the second intermediate in the aqueous cleavage of the Si-O bond of SiF3-OB(OH)2 (a cluster model of borosilicate glass) by water (helped by H3PO4), 3 further explicit waters, etchant at 1 mol/L, associative path; at this point: adduct
functional: B3LYP-D4/C-PCM
length of the Si–O bond to the leaving group: 1.661 Å

fourth transition state in the aqueous cleavage of the Si-O bond of SiF3-OGe(OH)3 (a cluster model of SiGe's oxide) by water (helped by H3PO4), 3 further explicit waters, etchant at 1 mol/L, associative path; at this point: H transfer
functional: B3LYP-D4/C-PCM
length of the Si–O bond to the leaving group: 1.659 Å
imaginary frequency magnitude: 609 cm^-1

third intermediate in the aqueous cleavage of the Si-O bond of Si(OH)2-O in the ring Si(OH)2O(SiH2O) (a cluster model of strained SiO2) by OH⁻, 3 further explicit waters, etchant at 1 mol/L, associative path; at this point: adduct
functional: B3LYP-D4/C-PCM
length of the Si–O bond to the leaving group: 1.921 Å

intermediate in the aqueous cleavage of the Si-O bond of Si(CH3)(OH)2-OSiH3 (a cluster model of a low-k organosilicate) by H3PO4, 3 further explicit waters, etchant at 1 mol/L, associative path; at this point: adduct
functional: B3LYP-D4/C-PCM
length of the Si–O bond to the leaving group: 1.735 Å

the intermediate in the aqueous cleavage of the Si-O bond of Si(NHSiH3)(OSiH3)(OH)-OSiH3 (a cluster model of silicon oxynitride) by OH⁻, 3 further explicit waters, etchant at 1 mol/L, associative path; at this point: adduct
functional: B3LYP-D4/C-PCM
length of the Si–O bond to the leaving group: 1.788 Å

the second intermediate in the aqueous cleavage of the Si-O bond of SiF3-OSi(OH)3 (a cluster model of SiO2) by water (helped by H2PO4⁻), 3 further explicit waters, etchant at 1 mol/L, associative path; at this point: adduct
functional: B3LYP-D4/C-PCM
length of the Si–O bond to the leaving group: 1.659 Å

first transition state in the aqueous cleavage of the Si-O bond of Si(OSi(OH)3)2F-OSi(OH)3 (a cluster model of SiO2) by water, 3 further explicit waters, in pure water, associative path; at this point: Si-O forms
functional: B3LYP-D4/C-PCM
length of the Si–O bond to the leaving group: 1.654 Å
imaginary frequency magnitude: 119 cm^-1
forming Si–O bond distance: 2.291 Å
∠(forming bond, bond to LG): 177 degrees

second transition state in the aqueous cleavage of the Si-O bond of Si(OSi(OH)3)(OH)2-OSi(OH)3 (a cluster model of SiO2) by HF with H3O⁺, 3 further explicit waters, etchant at 1 mol/L, its parts already together, associative path; at this point: H transfer
functional: B3LYP-D4/C-PCM
length of the Si–O bond to the leaving group: 1.661 Å
imaginary frequency magnitude: 478 cm^-1

first transition state in the aqueous cleavage of the Si-O bond of Si(OH)3-OSi(OH)3 (a cluster model of SiO2) by F⁻ with NH4⁺, 3 further explicit waters, etchant at 1 mol/L, its parts already together, associative path; at this point: Si-F forms
functional: B3LYP-D4/C-PCM
length of the Si–O bond to the leaving group: 1.638 Å
imaginary frequency magnitude: 158 cm^-1
forming Si–F bond distance: 2.126 Å
∠(forming bond, bond to LG): 85 degrees

second transition state in the aqueous cleavage of the Si-O bond of Si(OH)2F-OSi(OH)3 (a cluster model of SiO2) by water (helped by acetic acid), 3 further explicit waters, etchant at 1 mol/L, associative path; at this point: 2 H transfers
functional: B3LYP-D4/C-PCM
length of the Si–O bond to the leaving group: 1.837 Å
imaginary frequency magnitude: 475 cm^-1

transition state 2 of the Si(OH)2F-OSi(OH)3 + NH2O⁻ reaction in aqueous solution (Si–O scission, cluster model of SiO2), 3 further explicit waters, etchant at 1 mol/L, associative path; at this point: Si-O breaks
functional: B3LYP-D4/C-PCM
length of the Si–O bond to the leaving group: 2.330 Å
imaginary frequency magnitude: 170 cm^-1

first intermediate in the aqueous cleavage of the Si-O bond of Si-OH at a corner of the cage Si4O6, whose other corners bear H (a cluster model of SiO2) by HF with H3O⁺, 3 further explicit waters, etchant at 1 mol/L, its parts already together, associative path; at this point: adduct
functional: B3LYP-D4/C-PCM
length of the Si–O bond to the leaving group: 1.688 Å
internuclear separation R(Si–F) of the new bond: 1.711 Å
new bond–leaving group bond angle: 86 degrees

first intermediate in the aqueous cleavage of the Si-O bond of Si(CH(CH3)2)(OH)2-OSiH3 (a cluster model of a low-k film or a silane's monolayer) by HF with H3O⁺, 3 further explicit waters, etchant at 1 mol/L, its parts already together, associative path; at this point: adduct
functional: B3LYP-D4/C-PCM
length of the Si–O bond to the leaving group: 1.654 Å
internuclear separation R(Si–F) of the new bond: 1.708 Å
new bond–leaving group bond angle: 94 degrees

second intermediate in the aqueous cleavage of the Si-O bond of Si(OH)F2-OSiH3 (a cluster model of SiO2) by water (helped by H2SO4), 3 further explicit waters, etchant at 1 mol/L, its parts already together, associative path; at this point: adduct
functional: B3LYP-D4/C-PCM
length of the Si–O bond to the leaving group: 1.938 Å

second transition state in the aqueous cleavage of the Si-O bond of Si(OH)2-O in the ring Si(OH)2O(SiH2O)2 (a cluster model of strained SiO2) by acid hydrolysis with H3O⁺, 3 further explicit waters, etchant at 1 mol/L, associative path; at this point: H transfer
functional: B3LYP-D4/C-PCM
length of the Si–O bond to the leaving group: 1.885 Å
imaginary frequency magnitude: 558 cm^-1

the second intermediate in the aqueous cleavage of the Si-O bond of Si(OH)3-OSi(OH)3 (a cluster model of SiO2) by HF, 3 further explicit waters, etchant at 1 mol/L, associative path; at this point: adduct
functional: B3LYP-D4/C-PCM
length of the Si–O bond to the leaving group: 1.897 Å
internuclear separation R(Si–F) of the new bond: 1.698 Å
new bond–leaving group bond angle: 180 degrees